Computed values

We ran harmonic transition-state theory on r²SCAN+rVV10//rev-vdW-DF2 on the reaction RuCp2* + O* → Ru(cyclo[CCHCHCHCH])(Cp)* + OH* on Ru(0001) (remark: the same calculation in rev-vdW-DF2 missed its lab check on barriers) and found that its base-10 logarithm of the per-site forward rate constant in s⁻¹ at 200 °C and unit coverages is 3.4, its base-10 logarithm of the per-site forward rate constant in s⁻¹ at 300 °C and unit coverages is 5.0, its base-10 logarithm of the per-site forward rate constant in s⁻¹ at 400 °C and unit coverages is 6.1 and its log10 of the site-normalized backward rate constant in s⁻¹ at unit coverages, 300 °C is -10.5.

We ran harmonic transition-state theory on optB88-vdW//rev-vdW-DF2 on *MoO2Cl2 → *MoOCl2 + *O on Mo(110) predosed with boron to 23.2 atoms nm⁻² (A = 1.12 nm²) (remark: the same calculation in rev-vdW-DF2 missed its lab check on clean surfaces' barriers; may be too fast, as any rise to the separated fragments isn't counted) and found that its log10 of the forward rate constant in s⁻¹ at 200 °C is 7.5, its log10 of the forward rate constant in s⁻¹ at 300 °C is 8.3, its log10 of the forward rate constant in s⁻¹ at 400 °C is 8.9 and its log10 of the reactive sticking coefficient at 300 °C is 0.0.